compound	space group	case	theory	remark	static k value	experimental value
In2TiO5 (indium titanate)	Cmcm	-	PBEsol	-	21.9	-
Ba2SSe	P4/mmm	lattice fixed to that of Sr2SSe	r2SCAN	-	10.7	-
CsLiAg2Te2	P-3m1	-	PBEsol	doubtful	14.8	-
YScGe2O7	C2	-	r2SCAN	-	11.1	-
chalcopyrite BeSiAs2	-	-	r2SCAN	-	10.6	-
RbKCl2	Fm-3m	-	PBEsol	-	8.5	-
BaIn2O4	Fd-3m	at a pressure of 1.5 GPa	PBEsol	-	10.9	-
CdSnGeZnS4	Pm	-	PBEsol	doubtful	22.6	-
Ca2MgSe3	P-3m1	-	PBEsol	-	13.6	-
Na2YScSeS3	Pm	-	PBEsol	-	15.5	-
BaPbSe2	P63/mmc	-	PBEsol	doubtful	26.3	-
SrPb4Se5	Immm	-	PBEsol	doubtful	78.7	-
FrScTe2	P63/mmc	-	PBEsol	doubtful	16.7	-
InGa2P3	Cmc21	ε_biax = -1.2% in the (100) plane	PBEsol	doubtful	12.7	-
Fr2NbSeCl5	I4mm	-	PBEsol	-	7.3	-
hexagonal Ga2S3	P61	-1% biaxial strain in the (11-20) plane	PBEsol	-	10.4	unstrained Ga2S3 (γ, F-43m): static permittivity 7.5 (298 K, infrared reflectivity)
SiSbSe3	R-3	-	r2SCAN+D3(BJ)	doubtful	30.1	-
Fr3Cs3H2F4	C2/m	-	PBEsol	-	10.6	-
stannite-type Zn2CuInS4	-	-	LDA	doubtful	10.5	-
LaLuCu2O2Se2	P4mm	ε_biax = +2% in the (100) plane	r2SCAN	doubtful	25.0	-
K2Li2SeTe	P4mm	-	PBEsol	-	8.7	-
MgHfIrTl	F-43m	-	PBEsol+D3(BJ)-ATM	doubtful	34.7	-
BaCdOSe	P63mc	ε_biax = +0.75% in the (0001) plane	PBEsol	-	12.1	-
Sr2BiSbO6	R-3	-	PBEsol	-	30.0	-